Computed values

With r²SCAN shifted to the HSE06 gap, we obtain for KBi2CuS4 (Cmc21) a n_a(589 nm) of 3.62, an index of refraction along b at a wavelength of 589 nm of 3.45 and a refractive index along the c axis at 589 nm of 3.70.

With r²SCAN shifted to the HSE06 gap, we obtain for InTaO4 (No. 109) a n(E ⊥ c) at 589 nm of 2.09 and a refractive index along the c axis at 589 nm of 2.20.

Calculations on Ba2CoF6 (No. 64) with r²SCAN+U shifted to the HSE06 gap yield a n_a(589 nm) of 1.52, an index of refraction along b at a wavelength of 589 nm of 1.54 and a refractive index along the c axis at 589 nm of 1.54.

With r²SCAN shifted to the HSE06 gap, we obtain for CsAlW2O8 (P-3m1) a n(E ⊥ c) at 589 nm of 1.75 and a refractive index along the c axis at 589 nm of 1.79.

With r²SCAN shifted to the HSE06 gap, we obtain for Cd2OTe (No. 122) a n(E ⊥ c) at 589 nm of 2.98 and a refractive index along the c axis at 589 nm of 2.69.

With r²SCAN+rVV10 shifted to the HSE06 gap, we obtain for Cs2MnS2 (Ibam) a n_a(589 nm) of 2.03, an index of refraction along b at a wavelength of 589 nm of 2.02 and a refractive index along the c axis at 589 nm of 2.15.

Calculations on RbCdScCl6 (P-31c) with r²SCAN+rVV10 shifted to the HSE06 gap yield a n(E ⊥ c) at 589 nm of 1.73 and a refractive index along the c axis at 589 nm of 1.71.

Calculations on α-LiUO2(PO4) (P-1) with r²SCAN shifted to the HSE06 gap yield a refractive index at 589 nm for light polarized at 37° to a of 1.76, an index of refraction at 589 nm along a principal axis tilted 33° from b of 1.81 and a principal index of refraction at λ = 589 nm with vibration direction 51° from c of 1.84.

With r²SCAN+rVV10 shifted to the HSE06 gap, we obtain for Cs3AgSe2 (No. 167) a n(E ⊥ c) at 589 nm of 1.97 and a refractive index along the c axis at 589 nm of 2.20.

Calculations on Fe2(SeO3)3 (No. 176) with r²SCAN+U shifted to the HSE06 gap yield a n(E ⊥ c) at 589 nm of 1.99 and a refractive index along the c axis at 589 nm of 2.12.

With r²SCAN+rVV10 shifted to the HSE06 gap, we obtain for Tl4Ru2OCl10 (No. 139) a n(E ⊥ c) at 589 nm of 2.21 and a refractive index along the c axis at 589 nm of 2.97.

With r²SCAN+rVV10 shifted to the HSE06 gap, we obtain for C9H10Cl2CuN2 (No. 2) a refractive index at 589 nm nearly normal to the ac plane of 1.63, a refractive index at 589 nm for light polarized at 30° to a of 1.85 and a principal index of refraction at λ = 589 nm with vibration direction 41° from c of 2.02.

Calculations on AgGeF6 (C2/m) with r²SCAN+rVV10 shifted to the HSE06 gap yield a principal index of refraction at λ = 589 nm with vibration direction 28° from c of 1.52, an index of refraction along b at a wavelength of 589 nm of 1.59 and a refractive index at 589 nm for light polarized at 60° to a of 1.73.

With r²SCAN shifted to the HSE06 gap+SOC, we obtain for PbAsO2Cl (No. 19) a n_a(589 nm) of 2.17, an index of refraction along b at a wavelength of 589 nm of 2.20 and a refractive index along the c axis at 589 nm of 2.17.

Calculations on C4H9FNO3P (No. 19) with r²SCAN+rVV10 shifted to the HSE06 gap yield a n_a(589 nm) of 1.60, an index of refraction along b at a wavelength of 589 nm of 1.60 and a refractive index along the c axis at 589 nm of 1.59.

Calculations on C6N2Se2S2Cl2 (P21/c) with r²SCAN+rVV10 shifted to the HSE06 gap yield a refractive index at 589 nm nearly parallel to a* of 1.17, an index of refraction along b at a wavelength of 589 nm of 1.18 and a principal index of refraction at λ = 589 nm with vibration direction 6° from c of 2.49.

With r²SCAN shifted to the HSE06 gap, we obtain for monoclinic vaterite (CaCO3) (No. 15) a refractive index at 589 nm for light polarized at 4° to a of 1.59, an index of refraction along b at a wavelength of 589 nm of 1.59 and a principal refractive index at 589 nm (axis nearly normal to the ab plane) of 1.69. As measured, CaCO3 (phase not stated) has a refractive index of 1.658 (single crystal, at 589 nm, in the basal plane, uniaxial negative polymorph).

Calculations on BiGaO3 (No. 26) with r²SCAN shifted to the HSE06 gap yield a n_a(589 nm) of 2.38, an index of refraction along b at a wavelength of 589 nm of 2.28 and a refractive index along the c axis at 589 nm of 2.24.

Calculations on MnAl2I2Br6 (C2/m) with r²SCAN+U+rVV10 shifted to the HSE06 gap yield an index of refraction along b at a wavelength of 589 nm of 1.86, a principal index of refraction at λ = 589 nm with vibration direction 13° from c of 1.90 and a refractive index at 589 nm for light polarized at 17° to a of 1.97.

With r²SCAN+U shifted to the HSE06 gap, we obtain for MgNiSi2O6 (C2/c) a refractive index at 589 nm for light polarized at 36° to a of 1.71, a principal index of refraction at λ = 589 nm with vibration direction 48° from c of 1.72 and an index of refraction along b at a wavelength of 589 nm of 1.73.

Calculations on C14H18N4O4S2 (No. 2) with r²SCAN+rVV10 shifted to the HSE06 gap yield a principal index of refraction at λ = 589 nm with vibration direction 29° from c of 1.56, an index of refraction at 589 nm along a principal axis tilted 13° from b of 1.84 and a refractive index at 589 nm for light polarized at 41° to a of 2.20.

Calculations on GaAl(PO4)2 (No. 5) with r²SCAN shifted to the HSE06 gap yield a refractive index at 589 nm nearly parallel to a* of 1.51, an index of refraction along b at a wavelength of 589 nm of 1.52 and a principal index of refraction at λ = 589 nm with vibration direction 3° from c of 1.52.

Calculations on CeBr8 (No. 15) with r²SCAN+rVV10 shifted to the HSE06 gap yield a refractive index at 589 nm for light polarized at 9° to a of 2.08, a principal refractive index at 589 nm (axis nearly normal to the ab plane) of 2.61 and an index of refraction along b at a wavelength of 589 nm of 2.66.

With r²SCAN+rVV10 shifted to the HSE06 gap, we obtain for BaSeS2 (No. 15) a principal index of refraction at λ = 589 nm with vibration direction 35° from c of 2.28, an index of refraction along b at a wavelength of 589 nm of 2.49 and a refractive index at 589 nm for light polarized at 45° to a of 2.98.

With r²SCAN+U shifted to the HSE06 gap, we obtain for MnTa3(PO4)6 (No. 1) a principal index of refraction at λ = 589 nm with vibration direction 58° from c of 1.73, an index of refraction at 589 nm along a principal axis tilted 40° from b of 1.73 and a refractive index at 589 nm for light polarized at 30° to a of 1.76.

With r²SCAN shifted to the HSE06 gap, we obtain for AgPtScO4 (Imma) a n_a(589 nm) of 2.61, an index of refraction along b at a wavelength of 589 nm of 2.53 and a refractive index along the c axis at 589 nm of 2.50.

Calculations on LiDyW2O8 (P2/c) with r²SCAN shifted to the HSE06 gap yield an index of refraction along b at a wavelength of 589 nm of 2.08, a refractive index at 589 nm nearly parallel to a* of 2.11 and a principal index of refraction at λ = 589 nm with vibration direction 10° from c of 2.19.

Calculations on Rb2Ni2PtSe4 (Fmmm) with r²SCAN+rVV10 shifted to the HSE06 gap yield a n_a(589 nm) of 3.04, an index of refraction along b at a wavelength of 589 nm of 3.11 and a refractive index along the c axis at 589 nm of 3.63.

With r²SCAN+U shifted to the HSE06 gap, we obtain for Zn2MnTaO6 (P1) a refractive index at 589 nm for light polarized at 62° to a of 2.11, a principal index of refraction at λ = 589 nm with vibration direction 9° from c of 2.27 and a refractive index at 589 nm for light polarized at 29° to a of 2.29.

With r²SCAN+rVV10 shifted to the HSE06 gap, we obtain for TlAcS2 (No. 166) a n(E ⊥ c) at 589 nm of 2.65 and a refractive index along the c axis at 589 nm of 2.63.

Calculations on K3PuO4(OH)2·2H2O (No. 14) with r²SCAN shifted to the HSE06 gap yield a principal index of refraction at λ = 589 nm with vibration direction 43° from c of 1.64, an index of refraction along b at a wavelength of 589 nm of 1.78 and a refractive index at 589 nm for light polarized at 14° to a of 1.83.

Calculations on RbYPuCl6 (No. 163) with r²SCAN+rVV10 shifted to the HSE06 gap yield a n(E ⊥ c) at 589 nm of 1.53 and a refractive index along the c axis at 589 nm of 1.67.